First-principles data

binary-encounter-Bethe (BEB) theory on G0W0 levels//ωB97X-D3(BJ) run on gaseous MgH(NEt2), name: (diethylamido)hydridomagnesium (remark: not checked against measurements) finished: total electron-impact ionization cross section at 8 eV = 0.0754 Å², total electron-impact ionization cross section at 10 eV = 0.532 Å², total electron-impact ionization cross section at 12 eV = 1.39 Å², total electron-impact ionization cross section at 15 eV = 3.47 Å², total electron-impact ionization cross section at 20 eV = 7.56 Å², total electron-impact ionization cross section at 30 eV = 13.2 Å²
binary-encounter-Bethe (BEB) theory on Hartree-Fock orbitals with an ωB97M-V threshold run on gaseous CoCp(N2), name: (cyclopentadienyl)(dinitrogen)cobalt (remark: not checked against measurements) finished: total electron-impact ionization cross section at 8 eV = 0.129 Å², total electron-impact ionization cross section at 10 eV = 0.906 Å²
binary-encounter-Bethe (BEB) theory on G0W0 levels//ωB97X-D3(BJ) run on gaseous Ru(CO)4(py), name: tetracarbonyl(pyridine)ruthenium (remark: not checked against measurements) finished: total electron-impact ionization cross section at 8 eV = 0.187 Å², total electron-impact ionization cross section at 10 eV = 1.11 Å², total electron-impact ionization cross section at 12 eV = 2.43 Å², total electron-impact ionization cross section at 15 eV = 4.77 Å², total electron-impact ionization cross section at 20 eV = 10.9 Å², total electron-impact ionization cross section at 30 eV = 20.5 Å²
binary-encounter-Bethe (BEB) theory on G0W0 levels//ωB97X-D3(BJ) run on gaseous ZrMe2, name: dimethylzirconium (remark: not checked against measurements; a ground state's spin is unsure) finished: total electron-impact ionization cross section at 8 eV = 0.639 Å², total electron-impact ionization cross section at 10 eV = 1.61 Å², total electron-impact ionization cross section at 12 eV = 2.88 Å², total electron-impact ionization cross section at 15 eV = 4.84 Å², total electron-impact ionization cross section at 20 eV = 7.87 Å², total electron-impact ionization cross section at 30 eV = 11.4 Å²
binary-encounter-Bethe (BEB) theory on Hartree-Fock orbitals with an ωB97M-V threshold run on gaseous ZrCl, name: zirconium monochloride (remark: not checked against measurements; a ground state's spin is unsure) finished: total electron-impact ionization cross section at 8 eV = 0.807 Å², total electron-impact ionization cross section at 10 eV = 2.00 Å², total electron-impact ionization cross section at 12 eV = 2.96 Å², total electron-impact ionization cross section at 15 eV = 4.79 Å², total electron-impact ionization cross section at 20 eV = 7.04 Å², total electron-impact ionization cross section at 30 eV = 9.22 Å²
binary-encounter-Bethe (BEB) theory on G0W0 levels//ωB97X-D3(BJ) run on gaseous Mo(cod)(CO)4, name: tetracarbonyl(1,5-cyclooctadiene)molybdenum (remark: not checked against measurements) finished: total electron-impact ionization cross section at 8 eV = 0.287 Å², total electron-impact ionization cross section at 10 eV = 1.54 Å², total electron-impact ionization cross section at 12 eV = 3.19 Å², total electron-impact ionization cross section at 15 eV = 6.59 Å², total electron-impact ionization cross section at 20 eV = 14.7 Å², total electron-impact ionization cross section at 30 eV = 27.0 Å²
binary-encounter-Bethe (BEB) theory on G0W0 levels//ωB97X-D3(BJ) run on gaseous Ti(NEt2)4, name: tetrakis(diethylamido)titanium (remark: not checked against measurements) finished: total electron-impact ionization cross section at 8 eV = 0.234 Å², total electron-impact ionization cross section at 10 eV = 1.72 Å², total electron-impact ionization cross section at 12 eV = 3.81 Å², total electron-impact ionization cross section at 15 eV = 10.5 Å², total electron-impact ionization cross section at 20 eV = 24.7 Å², total electron-impact ionization cross section at 30 eV = 45.0 Å²
binary-encounter-Bethe (BEB) theory on G0W0 levels//ωB97X-D3(BJ) run on gaseous FeCpEt(CO)2, name: dicarbonyl(cyclopentadienyl)(ethyl)iron (remark: not checked against measurements) finished: total electron-impact ionization cross section at 8 eV = 0.0131 Å², total electron-impact ionization cross section at 10 eV = 0.618 Å², total electron-impact ionization cross section at 12 eV = 1.61 Å², total electron-impact ionization cross section at 15 eV = 3.84 Å², total electron-impact ionization cross section at 20 eV = 9.23 Å², total electron-impact ionization cross section at 30 eV = 17.8 Å²
binary-encounter-Bethe (BEB) theory on G0W0 levels//ωB97X-D3(BJ) run on gaseous Bi(OH), name: hydroxobismuth (remark: not checked against measurements) finished: total electron-impact ionization cross section at 8 eV = 0.000909 Å², total electron-impact ionization cross section at 10 eV = 0.601 Å², total electron-impact ionization cross section at 12 eV = 1.28 Å², total electron-impact ionization cross section at 15 eV = 2.40 Å², total electron-impact ionization cross section at 20 eV = 3.96 Å², total electron-impact ionization cross section at 30 eV = 5.86 Å²
binary-encounter-Bethe (BEB) theory on G0W0 levels//ωB97X-D3(BJ) run on gaseous InMe(OH2), name: aqua(methyl)indium (remark: not checked against measurements) finished: total electron-impact ionization cross section at 8 eV = 0.323 Å², total electron-impact ionization cross section at 10 eV = 1.03 Å², total electron-impact ionization cross section at 12 eV = 1.72 Å², total electron-impact ionization cross section at 15 eV = 3.05 Å², total electron-impact ionization cross section at 20 eV = 5.21 Å², total electron-impact ionization cross section at 30 eV = 8.23 Å²
binary-encounter-Bethe (BEB) theory on G0W0 levels//ωB97X-D3(BJ) run on gaseous Fe(CO)4(OH2), name: aquatetracarbonyliron (remark: not checked against measurements) finished: total electron-impact ionization cross section at 8 eV = 0.0816 Å², total electron-impact ionization cross section at 10 eV = 0.605 Å², total electron-impact ionization cross section at 12 eV = 1.20 Å², total electron-impact ionization cross section at 15 eV = 2.05 Å², total electron-impact ionization cross section at 20 eV = 5.20 Å², total electron-impact ionization cross section at 30 eV = 10.9 Å²
binary-encounter-Bethe (BEB) theory on G0W0 levels//ωB97X-D3(BJ) run on gaseous Sn(NMe2)2, name: bis(dimethylamido)tin (remark: not checked against measurements) finished: total electron-impact ionization cross section at 8 eV = 0.0567 Å², total electron-impact ionization cross section at 10 eV = 0.975 Å², total electron-impact ionization cross section at 12 eV = 2.22 Å², total electron-impact ionization cross section at 15 eV = 4.56 Å², total electron-impact ionization cross section at 20 eV = 9.54 Å², total electron-impact ionization cross section at 30 eV = 16.4 Å²
binary-encounter-Bethe (BEB) theory on G0W0 levels//ωB97X-D3(BJ) run on gaseous Rh(allyl), name: (allyl)rhodium (remark: not checked against measurements) finished: total electron-impact ionization cross section at 8 eV = 0.404 Å², total electron-impact ionization cross section at 10 eV = 1.70 Å², total electron-impact ionization cross section at 12 eV = 3.22 Å², total electron-impact ionization cross section at 15 eV = 5.53 Å², total electron-impact ionization cross section at 20 eV = 9.09 Å², total electron-impact ionization cross section at 30 eV = 13.7 Å²
binary-encounter-Bethe (BEB) theory on G0W0 levels//ωB97X-D3(BJ) run on gaseous Hf(NEtMe)3, name: tris(ethylmethylamido)hafnium (remark: not checked against measurements) finished: total electron-impact ionization cross section at 8 eV = 0.923 Å², total electron-impact ionization cross section at 10 eV = 2.52 Å², total electron-impact ionization cross section at 12 eV = 4.31 Å², total electron-impact ionization cross section at 15 eV = 8.55 Å², total electron-impact ionization cross section at 20 eV = 17.5 Å², total electron-impact ionization cross section at 30 eV = 30.0 Å²
binary-encounter-Bethe (BEB) theory on G0W0 levels//ωB97X-D3(BJ) run on gaseous RuF(CO)4, name: tetracarbonylfluororuthenium (remark: not checked against measurements) finished: total electron-impact ionization cross section at 8 eV = 0.00926 Å², total electron-impact ionization cross section at 10 eV = 0.175 Å², total electron-impact ionization cross section at 12 eV = 0.731 Å², total electron-impact ionization cross section at 15 eV = 1.92 Å², total electron-impact ionization cross section at 20 eV = 4.87 Å², total electron-impact ionization cross section at 30 eV = 10.6 Å²
binary-encounter-Bethe (BEB) theory on G0W0 levels//ωB97X-D3(BJ) run on gaseous Sn(tBu), name: (tert-butyl)tin (remark: not checked against measurements) finished: total electron-impact ionization cross section at 8 eV = 0.479 Å², total electron-impact ionization cross section at 10 eV = 1.59 Å², total electron-impact ionization cross section at 12 eV = 2.58 Å², total electron-impact ionization cross section at 15 eV = 4.68 Å², total electron-impact ionization cross section at 20 eV = 8.67 Å², total electron-impact ionization cross section at 30 eV = 13.7 Å²
binary-encounter-Bethe (BEB) theory on G0W0 levels//ωB97X-D3(BJ) run on gaseous WCp(CO)2, name: dicarbonyl(cyclopentadienyl)tungsten (remark: not checked against measurements; a ground state's spin is unsure) finished: total electron-impact ionization cross section at 8 eV = 0.186 Å², total electron-impact ionization cross section at 10 eV = 1.25 Å², total electron-impact ionization cross section at 12 eV = 2.74 Å², total electron-impact ionization cross section at 15 eV = 4.98 Å², total electron-impact ionization cross section at 20 eV = 9.91 Å², total electron-impact ionization cross section at 30 eV = 17.0 Å²
binary-encounter-Bethe (BEB) theory on G0W0 levels//ωB97X-D3(BJ) run on gaseous Pb(OH), name: hydroxolead (remark: not checked against measurements; too low, as an outer core shell is left out) finished: total electron-impact ionization cross section at 8 eV = 0.411 Å², total electron-impact ionization cross section at 10 eV = 0.991 Å², total electron-impact ionization cross section at 12 eV = 1.66 Å², total electron-impact ionization cross section at 15 eV = 2.68 Å², total electron-impact ionization cross section at 20 eV = 4.15 Å², total electron-impact ionization cross section at 30 eV = 5.83 Å²
binary-encounter-Bethe (BEB) theory on Hartree-Fock orbitals with an ωB97M-V threshold run on gaseous Co(allyl)(CO)3, name: (allyl)tricarbonylcobalt (remark: not checked against measurements; its ionization threshold is unsure) finished: total electron-impact ionization cross section at 8 eV = 0.0431 Å², total electron-impact ionization cross section at 10 eV = 0.384 Å², total electron-impact ionization cross section at 12 eV = 0.877 Å², total electron-impact ionization cross section at 15 eV = 1.81 Å²
binary-encounter-Bethe (BEB) theory on G0W0 levels//ωB97X-D3(BJ) run on gaseous GeF, name: fluorogermylidyne radical (remark: not checked against measurements) finished: total electron-impact ionization cross section at 8 eV = 0.0844 Å², total electron-impact ionization cross section at 10 eV = 0.460 Å², total electron-impact ionization cross section at 12 eV = 0.781 Å², total electron-impact ionization cross section at 15 eV = 1.28 Å², total electron-impact ionization cross section at 20 eV = 2.29 Å², total electron-impact ionization cross section at 30 eV = 3.63 Å²